At the optPBE-vdW level, neutral antisite Ga on the Ag sublattice (Ga(Ag)) in rhombohedral Ag₂Ga₃Al₆ [R3̄m] (44-atom cell, chemical potentials of the pure elements) (remark: doubtful: it includes the strain energy of another functional's geometry) shows a defect formation energy of 0.3 eV.
According to HSE06 hybrid DFT, the (101̄0) surface of trigonal InGeO₃ [P3̄1m] (9.2 Å thick film) has a calculated energy band gap of 2.5 eV.
According to MACE-MPA-0 (machine-learned potential), a neutral H interstitial in Sn3Ge3Se2Te4 [P1] (24-atom cell, from the pure elements) (remark: doubtful: it includes the strain energy of another functional's geometry) has a defect formation energy of 0.9 eV.
According to r²SCAN+rVV10, the (100) surface of tetragonal Cs₂MnF₂Cl₄ [I4/mmm] (13.8 Å thick film) has a maximum spin magnetic moment on a single atom of 2.663 Bohr magnetons.
According to DFT-LDA, Ti substituting for Yb in YbCo2 [Fd-3m] (25% Ti) has a mean density of states in a window of roughly ±0.4 eV centred on E_F of 2.903 states/eV per atom, a spin polarisation near the Fermi level of -25.18 %, a total spin magnetic moment of the cell of 3.593 Bohr magnetons and a maximum spin magnetic moment on a single atom of 0.524 Bohr magnetons.
At the r2SCAN meta-GGA level, Ni-site Au (Au(Ni)) in CuAl2-type Ta₂Ni [I4/mcm] (1 out of 8) shows a substitutional energy of 1.0 eV.
According to HSEsol, the (101) surface of tetragonal tungsten digermanide (WGe₂) [I4/mmm] (6.1 Å thick film) (remark: doubtful: it includes the strain energy of another functional's geometry) has a surface energy γ of 2.1 J m-2.
At the HSE06 hybrid DFT level, the (100) surface of monoclinic Y₂Pt₂In₃ [C2/m] (9.5 Å thick film) (remark: doubtful: it includes the strain energy of another functional's geometry) shows a surface energy γ of 1.2 J m-2.
At the r²SCAN+rVV10 level, trigonal CrFe₃Sb₄ [P3̄m1] (remark: doubtful: the run may have ended in a false, metastable or unconverged electronic or spin state) shows a mean density of states in a window of roughly ±0.4 eV centred on E_F of 0.768 states/eV per atom, a spin polarisation near the Fermi level of -37.20 % and a maximum spin magnetic moment on a single atom of 3.483 Bohr magnetons.
At the HSE06 hybrid DFT level, rhombohedral CaC₆ [R3̄m] (remark: doubtful: it includes the strain energy of another functional's geometry) shows an E_f of -0.1 eV per atom.
According to PET-OMAD-S (machine-learned potential), rhombohedral Ti₃Rh₄Au [R3̄m] has an elastic modulus C11 of 295.7 GPa, an elastic modulus C12 of 184.3 GPa, an elastic modulus C13 of 141.8 GPa, an elastic modulus C33 of 288.6 GPa and an elastic modulus C44 of 29.97 GPa.
According to r2SCAN meta-GGA, P-site S (S(P)) in orthorhombic B₂NP [Pmc2₁] (1 out of 16) has a substitutional energy of 1.7 eV.
According to MACE-MPA-0 (machine-learned potential), the (010) surface of monoclinic Cu₂SiTe₃ [Cc] (12.5 Å thick film) has a surface energy γ of 0.3 J m-2.
According to HSEsol, trigonal Rb₂NaRhCl₆ [P3̄m1] has a calculated lowest direct band-gap energy E_dir of 3.584 eV.
According to PET-MAD-S 1.6+D3(BJ) (machine-learned potential), the (110) surface of cubic NaBaHgBi [F4̄3m] (11.3 Å thick film) has a surface energy γ of 0.5 J m-2.
At the HISS level, trigonal Hf₆NiPd₅Ga₆ [P3] (well-separated dopants) shows a mean density of states in a window of roughly ±0.4 eV centred on E_F of 0.240 states/eV per atom.
At the rVV10 level, Pb substituting for In in InGa5S6 [P3m1] (1 in 4) (remark: doubtful: the moment doesn't fit the electron count, so bands are partly filled on this k-mesh) shows a total spin magnetic moment of the cell of 0.556 Bohr magnetons and a maximum spin magnetic moment on a single atom of 0.098 Bohr magnetons.
At the HSE06 hybrid DFT level, orthorhombic Ag₂SnTiS₄ [Pmn2₁] shows an E_f of -0.7 eV per atom.
According to r2SCAN meta-GGA, monoclinic MgBe₂Te₃ [Cc] has a calculated energy band gap of 2.5 eV.
According to r2SCAN meta-GGA, LaIrAl [Pnma] has a mean density of states in a window of roughly ±0.4 eV centred on E_F of 0.569 states/eV per atom.
At the HSEsol level, TiMn12 [C2/m] shows a mean density of states in a window of roughly ±0.4 eV centred on E_F of 0.778 states/eV per atom.
At the HSE06 hybrid DFT level, Ag5Ga4 [I4/mmm] (remark: doubtful: it includes the strain energy of another functional's geometry) shows an E_f of 0.0 eV per atom.
According to HSE06 hybrid DFT, Ru-site Ag (Ag(Ru)) in hexagonal Ba₃ZrRu₂O₉ [P6₃/mmc] (1 out of 4) has a substitutional energy of 4.3 eV.
According to DD-RSH-CAM, S-site Se (Se(S)) (4-fold site) in orthorhombic BiSbOS₂ [Cmme] (1 out of 12) has a calculated largest spacing between adjacent energy levels near the Fermi level of 0.203 eV and a calculated E_LUMO − E_HOMO of 0.203 eV.